crystal & space group & case & method & remark & result \\
\hline
amorphous SiOCN containing 11 atomic percent hydrogen (modeled as Si40O40N18C10H14) & - & reaction Si-O + NH3 → Si-NH2 + H-O of one molecule with one Si-O bond, at one 1.65 Å bond picked for a low transition state and for a low product, with the attacked Si bonded to 2 O and 2 N, and the leaving O to 2 Si at an angle of 134° to the bond & PBE0-D3(BJ) on r²SCAN+rVV10 geometries & the same calculation in r2SCAN+rVV10 missed its lab check on reaction energies; the glass is a bond-switching model & reaction energy ΔE referenced to the isolated molecule and the bare glass, negative if favorable -0.91 eV \\
the asymmetric 54.0° grain boundary (-2 -11 8)/(-4 -1 2) (Σ63) in CsCl-type RuAl & - & - & r2SCAN & a lower structure may exist & radius of the largest sphere containing no nuclei 2.08 Å \\
protonolysis reaction TiF4 + HN(CH3)2 → Ti(N(CH3)2)F3 + HF in the gas phase & - & - & ωB97X-D3(BJ) & - & first reactant's reacting Ti–F bond length 1.74 Å; BO_Mayer(Ti–F) of the reacting bond in reactant 1 0.98; Hirshfeld charge of Ti in the first reactant 0.84 e; R_H–N (reacting bond in reactant 2) 1.01 Å; MBO of the reacting H–N bond in reactant 2 0.98 \\
BAs & F-43m & perfect screw dislocation, Burgers vector 1/2⟨110⟩, line along ⟨110⟩, core structure: shuffle set, in the middle of a six-membered ring, dipole array with cores 17 Å apart & HSE06 on r²SCAN geometries & this method missed its lab check & HOMO position above bulk Ev, bulk bandgap 1.84 eV 0.16 eV; lowest unoccupied state above the bulk valence band maximum, for a bulk band gap of 1.84 eV 1.30 eV \\
a-InGaZnO (In:Ga:Zn = 1:1:4) & - & In atom (bonded to 5 O; to 6 O without the defect; 2.39 Å from the defect) at an O vacancy holding one H (charge +1; as H on metal; the missing O was bonded to 1 In and 3 Zn; nearest metals Zn at 1.9 Å, Zn at 1.9 Å, Zn at 1.9 Å, In at 2.4 Å and Zn at 3.4 Å) & HSE06 on r²SCAN geometries & such values missed their lab check, which had only other elements; a learned potential made the glass & ¹¹⁵In NMR quadrupolar coupling parameter C_Q -417 MHz \\
aqueous etch step in which HF2⁻ breaks the Si-N bond of Si(OH)2-NH in silicon nitride modeled as the ring cluster Si(OH)2NH(SiH2NH)3 & - & 3 further explicit waters, etchant at 1 mol/L, associative path & LC-ωPBE-D3(BJ)/SMD//B3LYP-D4 & this method missed its lab check; in ωB97M-V/SMD it lies below a neighboring minimum, so is no barrier from that side & ΔG(separated reactants → Si-N cleavage TS3) at 25 °C 22.9 kJ/mol \\
clean GaN(000-1)-2×2 with Ga adatoms & - & neutral C atom on N's site, 1.05 nm² cell & RPBE//r²SCAN+rVV10 & r2SCAN+rVV10 missed its lab check; the polar slab has an unscreened field & segregation energy from the fifth atomic layer to the top atomic layer (a site that bears an adatom) (negative if favourable) -0.60 eV; segregation energy from the fifth atomic layer to the top atomic layer (a threefold site) (negative if favourable) -0.31 eV; E_seg (atomic layer 5 → 3, negative if favorable) -0.31 eV \\
a-SiO2 (4.1 OH/nm²) & - & reaction O-H* + CoCp2 → O-Co(C5H5)* + CpH (CoCp2 = bis(cyclopentadienyl)cobalt) at a full inhibitor layer of (dimethylamino)trimethylsilane (bound by SiMe3(NMe2) + H* → SiC3H9* + C2H7N; 2.8 per nm²), 1.45 nm² cell & optB88-vdW//r²SCAN+rVV10 & not checked against measurements; one patch of a glass that a learned potential made; the slab has a lower form & energy of the separated products relative to the separated reactants 0.84 eV \\
β-palladium hydride & - & - & optB88-vdW//rev-vdW-DF2 & not checked against measurements; counts from a falsely ferromagnetic state of an element; has imaginary modes & Gibbs free energy of formation at 200 °C from solid Pd and H2 gas at 1 bar (harmonic approximation) 0.005 eV/atom; Gibbs free energy of formation at 300 °C from solid Pd and H2 gas at 1 bar (harmonic approximation) 0.015 eV/atom; Gibbs free energy of formation at 400 °C from solid Pd and H2 gas at 1 bar (harmonic approximation) 0.024 eV/atom \\
Si in place of one W atom 4.6 Å below the W(100) surface & - & - & RPBE on rescaled rev-vdW-DF2 geometries & the same calculation in rev-vdW-DF2 missed its lab check on pure metals & formation energy of substitutional Si on the W site (referenced to the elemental solids) 0.89 eV \\
the reaction RuCp2* → Ru(Cp)* + (Cp)* on Ru(0001) & - & - & optB88-vdW//rev-vdW-DF2 & the same calculation in rev-vdW-DF2 missed its lab check; the saddle is mainly another motion than the bond's breaking & activation barrier relative to the adsorbed reactant 1.21 eV; Ea,app (from the gas-phase reactant) 0.12 eV \\
a-In2O3 & - & In atom (neighbours O at 2.03, 2.05, 2.15, 2.20 and 2.22 Å; nearest metal In at 3.12 Å; 2.31 Å from the defect) at an O vacancy (charge +2; the missing O was bonded to 4 In; nearest metals In at 1.9 Å, In at 2.3 Å, In at 2.6 Å, In at 2.8 Å and In at 3.0 Å) & HSE06 ΔSCF on r²SCAN geometries & not checked against measurements; a learned potential made the glass; without the cell's charged background, about 0.2 eV higher per unit of positive charge & In 3d core-level binding energy shift relative to the In average in the defect-free film 0.50 eV \\